DFT (r2SCAN) gives Ca2Pt3Sn5 (space group No. 36) a crystallographic density Dx of 9.49 g/cm³, an energy relative to the most stable decomposition products of -35 meV/atom, an E_coh per atom of 4.52 eV atom⁻¹ and a total DOS at the Fermi energy of 0.25 per eV per atom.